Calculated properties

formula, space group, case, functional, remark, result
trigonal CaTiSeO6, P-31m, -, vdW-DF-cx+U, -, D(E) averaged from about 0.4 eV below to about 0.4 eV above E_F 0.488 states/eV per atom; spin polarization ratio near the Fermi energy -34.94 %; highest spin magnetic moment among all atomic sites 0.174 μB
orthorhombic CoNiCu6, Cmmm, -, EAM (force field), -, mean atomic volume 12 Å3/atom
monoclinic potassium tetratitanate (K2Ti4O9), C2/m, -, SevenNet-l3i5 (machine-learned potential), -, mean atomic volume 14 Å3/atom
tetragonal Zn2SeO, P-4m2, -, MACE-MPA-0 (machine-learned potential), -, mean atomic volume 17 Å3/atom
monoclinic TaSn2PtS8, P2/m, "(001) biaxial strain, ε = +0.5%", rev-vdW-DF2, "doubtful: the average over energy may be far from the value at the Fermi level itself, and can even change the other way", D(E) averaged from about 0.4 eV below to about 0.4 eV above E_F 0.247 states/eV per atom
hexagonal Zr2AlO, P63/mmc, -, MACE-MPA-0 (machine-learned potential), doubtful: it relaxed to a cell whose proportions differ from the given one's by over 8%, compression modulus 140 GPa
Ac2SH4, R-3m, -, PBEsol, -, low-frequency dielectric constant 13
tetragonal RbClF, I4/mmm, -, LDA, -, conduction-band effective mass 1.31 m_0
tetragonal BaRu2SiP, I4mm, under uniaxial strain of -1% in the [001] direction, r2SCAN, -, a 4.163 Å; unit-cell parameter c 11.56 Å; ρ 6.605 g/cm3; mean nearest-neighbor separation 2.547 Å; distance from ruthenium to the closest atom in its first coordination shell 2.311 Å; maximum distance from Ru to its first-shell neighbors 2.345 Å
CuSnO2, C2/m, -4.5% biaxial strain in the (010) plane, MACE-MPA-0+D3(BJ) (machine-learned potential), -, mean atomic volume 16 Å3/atom
rhombohedral ScCoF6, R-3, -, r2SCAN, -, magnetic moment per atom 0.5 μB/atom
rhombohedral TaNb2W4Ti, R-3m, -, PBEsol, -, C33 329.8 GPa; C44 90.29 GPa; Poisson's ratio (Hill) 0.351; v_L (polycrystal) 4.851 km s⁻¹; polycrystalline transverse sound velocity 2.322 km s⁻¹; θ_D from the mean sound velocity 306.9 K
tetragonal Sr2Sc2O5, P4/mmm, -, PBEsol+U+SOC, -, calculated lowest direct bandgap 1.984 eV
cubic ZrCuF6, Fm-3m, -, PBEsol, -, mean atomic volume 16 Å3/atom
In2CoNiSb2, R3m, -, PBEsol+DMFT, -, maximum long-time d-shell magnetic moment in the paramagnetic phase 0.120 μB; maximum short-time (τ = 0) d-shell moment 1.353 μB; quasi-particle mass in units of the bare band mass 1.236
monoclinic Cd3Mg4SSe6, Cm, -, r2SCAN, doubtful, hole effective mass (harmonic mean over directions) 0.502 m_0